Calculated properties

## tetragonal Cs2RbNbOF5 in I4mm, tetragonal, +1% biaxial strain in the (100) plane
PBEsol results
average DOS within approximately ±0.2 eV of the Fermi level: 0.548 states/eV per atom
strain energy: 0.337 meV atom⁻¹
⟨σ∥⟩ (tension positive): 0.457 GPa

## trigonal Ru3MoN2 in P3m1, trigonal, on the lattice of Ta3MoN2
HSE06 results
remark: doubtful: a control may not isolate what it is meant to, or may not be quite as described
average DOS within approximately ±0.2 eV of the Fermi level: 0.222 states/eV per atom

## monoclinic SnGe4C in Cm, monoclinic, -1.5% uniaxial strain along [001], other dimensions held
r2SCAN results
average DOS within approximately ±0.2 eV of the Fermi level: 0.087 states/eV per atom
strain energy: 2.206 meV atom⁻¹
σ_uniaxial (tensile > 0): -2.140 GPa

## rhombohedral Ta2In2C in R-3m, rhombohedral, on the lattice of Zr2In2C
r2SCAN+SOC results
average DOS within approximately ±0.2 eV of the Fermi level: 0.400 states/eV per atom

## trigonal Co2Al2Si in P-3m1, trigonal
LDA results
average DOS within approximately ±0.2 eV of the Fermi level: 0.608 states/eV per atom

## α-tungsten monocarbide
SCAN results
average DOS within approximately ±0.2 eV of the Fermi level: 0.136 states/eV per atom

## orthorhombic TiNi5 in Cmmm, orthorhombic, -1.5% biaxial strain in the (001) plane
LDA results
average DOS within approximately ±0.2 eV of the Fermi level: 0.969 states/eV per atom

## WPt2S3Se3 in Cm
rev-vdW-DF2 results
average DOS within approximately ±0.2 eV of the Fermi level: 0.420 states/eV per atom

## monoclinic FePt3Pd3 in Cm, monoclinic
r2SCAN results
average DOS within approximately ±0.2 eV of the Fermi level: 0.935 states/eV per atom
spin polarisation in the vicinity of the Fermi level: -27.40 %
largest atomic spin magnetic moment: 3.449 Bohr magnetons

## orthorhombic Hf2ZrTiN4 in Pmmm, orthorhombic
LDA (VWN) results
average DOS within approximately ±0.2 eV of the Fermi level: 0.365 states/eV per atom

## YFe2GeP in I4mm, -1.2% uniaxial strain along [110]
AM05 results
average DOS within approximately ±0.2 eV of the Fermi level: 0.592 states/eV per atom

## YPd5Al2 in I4/mmm, at 20 GPa
BEEF-vdW results
average DOS within approximately ±0.2 eV of the Fermi level: 0.255 states/eV per atom